Computed values

Q: What does MS-PBEl give for K₂PtSe₂ (space group C2/m, No. 12)?
A: The hole eff. mass (directional harmonic avg.) is 1.754 m₀.

Task: estimate the optB86b-vdW result for the MgSnO₂ (100) surface (space group Ama2, No. 40) (14.5 Å thick film).
Answer: ionization energy 4.62 eV

Q: What does DFT (PBEsol) give for the Fe₅GaAl₄ (110) surface (space group P4/mmm, No. 123) (8.1 Å thick film)?
A: The ⟨dNN⟩ is 2.468 Å, the extent of the slab's atomic coordinates along the surface normal is 6.743 Å and the minimum atomic pair distance r_min is 2.440 Å.

Q: What does HISS give for Mg2Ag2BiSb (space group Imma) (remark: doubtful: it includes the strain energy of another functional's geometry)?
A: The mixing energy relative to MgAgBi and MgAgSb in the P4/nmm structure is 5.984 meV atom⁻¹.